Task: estimate the r2SCAN result for Ta on the Al site at the Σ11 (113)[1-10] symmetric tilt grain boundary in L1_2 Al3Sc (substituting for Al 3.8 Å from the boundary plane, one solute atom per 1.11 nm²) (remark: not checked against measurements).
Answer: segregation energy from a substitutional site in bulk Al3Sc (negative if bound) -0.13 eV